compound & symmetry & case & theory & remark & result \\
\hline
PdPtGe & P4/nmm & - & LDA (VWN) & - & near-Fermi-level density of states (DOS, window half-width ≈ 0.2 eV) 0.161 states/eV per atom \\
LuYRu$_2$Si$_2$ & P4mm, tetragonal & - & hybrid DFT (HSE06) & - & near-Fermi-level density of states (DOS, window half-width ≈ 0.2 eV) 0.457 states/eV per atom \\
PbCd$_2$SeTe$_2$ & P3m1, trigonal & - & r²SCAN+rVV10 & - & near-Fermi-level density of states (DOS, window half-width ≈ 0.2 eV) 0.070 states/eV per atom \\
MnPd$_2$PtO$_6$ & Cmmm, orthorhombic & biaxially strained by +0.75% in the (001) plane & LDA+U & - & near-Fermi-level density of states (DOS, window half-width ≈ 0.2 eV) 0.414 states/eV per atom; spin polarization near E$_F$ -14.22 %; maximum local spin moment 4.431 Bohr magnetons \\
Ba$_2$Au$_4$ZnGaIn$_2$ & C222, orthorhombic & - & DFT (r2SCAN) & - & near-Fermi-level density of states (DOS, window half-width ≈ 0.2 eV) 0.530 states/eV per atom \\
Ca$_3$AuAl$_3$Si$_2$ & P-62m, hexagonal & - & SCAN & doubtful & near-Fermi-level density of states (DOS, window half-width ≈ 0.2 eV) 0.178 states/eV per atom \\
TiZr$_2$N & Immm, orthorhombic & keeping the HfZr$_2$N lattice & rev-vdW-DF2 & - & near-Fermi-level density of states (DOS, window half-width ≈ 0.2 eV) 0.701 states/eV per atom; average Fermi velocity 2.962 10⁵ m/s \\
V$_4$NbB$_4$ & I4/m, tetragonal & keeping the V$_4$NbC$_4$ lattice & DFT (r2SCAN) & - & near-Fermi-level density of states (DOS, window half-width ≈ 0.2 eV) 0.432 states/eV per atom \\